Computed values

At the HSEsol level, silicon monotelluride (SiTe) (Cmc21) shows a computed band gap of 0.95 eV. When SiTe (amorphous) is measured, the optical gap is 1.24 eV (mobility edge to mobility edge transition, pump-probe reflectivity).